First-principles data

Q: What does r2SCAN+D3(BJ) give for Sn$_{4}$S$_{7}$Te [P3m1]?
A: The unit cell dimension a is 3.704 Å and the c is 24.30 Å.